According to r2SCAN meta-GGA, an In atom (with a share of the trapped electrons; neighbours O at 2.08, 2.21, 2.29 and 2.58 Å; nearest metal Ga at 2.59 Å; 3.55 Å from the defect) at interstitial H (charge -1; as a hydroxyl; nearest metals Zn at 2.4 Å, Zn at 2.5 Å, Ga at 2.5 Å, Ga at 2.5 Å and In at 2.8 Å) in am-InGaZnO4 (remark: not checked against measurements; a learned potential made the glass; metals trap two of the electrons, and in HSE06 such forms are almost never as stable as charge +1; without the cell's charged background, about 0.2 eV higher per unit of positive charge; with the core hole its sign may differ) has an initial-state indium 1s core-electron binding energy minus its mean value in the film without defects of 0.41 eV and an initial-state contribution to the In 1s binding energy shift, referenced to the same atom with no defect present of 0.46 eV.
According to r2SCAN meta-GGA, an In atom (bonded to 6 O; to 7 O without the defect; 3.85 Å from the defect) at an O vacancy (charge +2; the missing O was bonded to 2 In and 1 Ga; nearest metals Ga at 1.9 Å, In at 2.2 Å, In at 2.2 Å, In at 3.4 Å and In at 3.8 Å) in amorphous In-Ga-Zn oxide (In:Ga:Zn = 3:1:1) (remark: not checked against measurements; a learned potential made the glass; includes a lasting rearrangement of the glass; without the cell's charged background, about 0.2 eV higher per unit of positive charge; with the core hole its sign may differ) has an initial-state indium 1s core-electron binding energy minus its mean value in the film without defects of 0.46 eV and an initial-state contribution to the In 1s binding energy shift, referenced to the same atom with no defect present of 0.10 eV.
At the r2SCAN meta-GGA level, an In atom (neighbours O at 2.15, 2.15, 2.16, 2.18, 2.20 and 2.25 Å; nearest metal Ga at 3.14 Å; 2.71 Å from the defect) at interstitial H (charge +1; as a hydroxyl; nearest metals Zn at 2.2 Å, Zn at 2.3 Å, In at 2.7 Å, In at 2.7 Å and In at 2.8 Å) in amorphous indium gallium zinc oxide with an atomic ratio of In:Ga:Zn = 4:1:1 (remark: not checked against measurements; a learned potential made the glass; includes a lasting rearrangement of the glass; without the cell's charged background, about 0.2 eV higher per unit of positive charge; with the core hole its sign may differ) shows an initial-state indium 1s core-electron binding energy minus its mean value in the film without defects of 0.17 eV and an initial-state contribution to the In 1s binding energy shift, referenced to the same atom with no defect present of 0.39 eV.
At the r2SCAN meta-GGA level, an In atom (bonded to 6 O; 3.86 Å from the defect) at interstitial H (charge +1; as a hydroxyl; nearest metals Zn at 2.2 Å, Ga at 2.5 Å, In at 2.6 Å, In at 2.9 Å and In at 2.9 Å) in amorphous In-Ga-Zn oxide (In:Ga:Zn = 3:1:2) (remark: not checked against measurements; a learned potential made the glass; without the cell's charged background, about 0.2 eV higher per unit of positive charge; with the core hole its sign may differ) shows an initial-state indium 1s core-electron binding energy minus its mean value in the film without defects of -0.14 eV and an initial-state contribution to the In 1s binding energy shift, referenced to the same atom with no defect present of 0.12 eV.
According to r2SCAN meta-GGA, an In atom (bonded to 6 O; 2.92 Å from the defect) at interstitial H (charge +1; as a hydroxyl; nearest metals Zn at 2.2 Å, In at 2.5 Å, In at 2.5 Å, Zn at 2.7 Å and In at 2.8 Å) in amorphous indium-zinc oxide (5:1 In:Zn) (remark: not checked against measurements; a learned potential made the glass; without the cell's charged background, about 0.2 eV higher per unit of positive charge; with the core hole its sign may differ) has an initial-state indium 1s core-electron binding energy minus its mean value in the film without defects of 0.11 eV and an initial-state contribution to the In 1s binding energy shift, referenced to the same atom with no defect present of 0.11 eV.
According to r2SCAN meta-GGA, an In atom (bonded to 6 O; 3.80 Å from the defect) at an O vacancy (charge +2; the missing O was bonded to 4 In; nearest metals In at 2.1 Å, In at 2.2 Å, In at 2.4 Å, In at 2.8 Å and Zn at 3.0 Å) in amorphous indium-zinc oxide (1:2 In:Zn) (remark: not checked against measurements; a learned potential made the glass; includes a lasting rearrangement of the glass; without the cell's charged background, about 0.2 eV higher per unit of positive charge; with the core hole its sign may differ) has an initial-state indium 1s core-electron binding energy minus its mean value in the film without defects of -0.01 eV and an initial-state contribution to the In 1s binding energy shift, referenced to the same atom with no defect present of 0.05 eV.
At the r2SCAN meta-GGA level, an In atom (bonded to 6 O; 2.62 Å from the defect) at interstitial H (charge +1; as a hydroxyl; nearest metals In at 2.6 Å, In at 2.6 Å, In at 2.9 Å, In at 3.0 Å and In at 3.2 Å) in am-In2O3 (remark: not checked against measurements; a learned potential made the glass; without the cell's charged background, about 0.2 eV higher per unit of positive charge; with the core hole its sign may differ) shows an initial-state indium 1s core-electron binding energy minus its mean value in the film without defects of -0.13 eV and an initial-state contribution to the In 1s binding energy shift, referenced to the same atom with no defect present of 0.06 eV.
According to r2SCAN meta-GGA, an In atom (neighbours O at 2.12, 2.14, 2.15, 2.19 and 2.56 Å; H at 1.82 Å; nearest metal In at 3.13 Å; 1.82 Å from the defect) at interstitial H (charge -1; as H on metal; nearest metals In at 1.8 Å, In at 1.9 Å, Ga at 3.1 Å, In at 3.2 Å and In at 3.4 Å) in amorphous indium-gallium oxide (3:1 In:Ga) (remark: not checked against measurements; a learned potential made the glass; usually not the lowest form at this charge; includes a lasting rearrangement of the glass; without the cell's charged background, about 0.2 eV higher per unit of positive charge; with the core hole its sign may differ) has an initial-state indium 1s core-electron binding energy minus its mean value in the film without defects of 0.06 eV and an initial-state contribution to the In 1s binding energy shift, referenced to the same atom with no defect present of 0.00 eV.
According to r2SCAN meta-GGA, an In atom (bonded to 5 O; 2.78 Å from the defect) at interstitial H (charge +1; as a hydroxyl; nearest metals Zn at 2.2 Å, Zn at 2.3 Å, In at 2.7 Å, In at 2.8 Å and Zn at 2.9 Å) in amorphous In-Zn oxide (In:Zn = 1:3) (remark: not checked against measurements; a learned potential made the glass; without the cell's charged background, about 0.2 eV higher per unit of positive charge; with the core hole its sign may differ) has an initial-state indium 1s core-electron binding energy minus its mean value in the film without defects of 0.00 eV and an initial-state contribution to the In 1s binding energy shift, referenced to the same atom with no defect present of 0.03 eV.
According to r2SCAN meta-GGA, an In atom (bonded to 6 O; 3.63 Å from the defect) at an O vacancy holding one H (charge -1; as H on metal; the missing O was bonded to 3 In and 1 Ga; nearest metals In at 1.7 Å, Ga at 2.2 Å, In at 2.2 Å, Ga at 2.5 Å and Ga at 3.5 Å) in amorphous indium-gallium oxide (2:1 In:Ga) (remark: not checked against measurements; a learned potential made the glass; metals trap two of the electrons, and in HSE06 such forms are almost never as stable as charge +1; without the cell's charged background, about 0.2 eV higher per unit of positive charge; with the core hole its sign may differ) has an initial-state indium 1s core-electron binding energy minus its mean value in the film without defects of -0.14 eV and an initial-state contribution to the In 1s binding energy shift, referenced to the same atom with no defect present of -0.36 eV.
At the r2SCAN meta-GGA level, an In atom (bonded to 5 O and 1 H; to 6 O without the defect; 2.28 Å from the defect) at interstitial H (charge -1; as H on metal; nearest metals In at 1.8 Å, In at 2.3 Å, Zn at 2.4 Å, Zn at 3.0 Å and Zn at 3.1 Å) in amorphous In-Ga-Zn oxide (In:Ga:Zn = 2:1:1) (remark: not checked against measurements; a learned potential made the glass; usually not the lowest form at this charge; without the cell's charged background, about 0.2 eV higher per unit of positive charge; with the core hole its sign may differ) shows an initial-state indium 1s core-electron binding energy minus its mean value in the film without defects of 0.33 eV and an initial-state contribution to the In 1s binding energy shift, referenced to the same atom with no defect present of 0.28 eV.
According to r2SCAN meta-GGA, an In atom (bonded to 6 O; to 7 O without the defect; 2.60 Å from the defect) at an O vacancy (charge 0; the missing O was bonded to 4 In; nearest metals In at 1.7 Å, In at 2.3 Å, In at 2.6 Å, In at 2.7 Å and Ga at 3.4 Å) in amorphous indium gallium zinc oxide with an atomic ratio of In:Ga:Zn = 10:1:1 (remark: not checked against measurements; a learned potential made the glass; it may ionize in a larger cell; with the core hole its sign may differ) has an initial-state indium 1s core-electron binding energy minus its mean value in the film without defects of 0.08 eV and an initial-state contribution to the In 1s binding energy shift, referenced to the same atom with no defect present of 0.03 eV.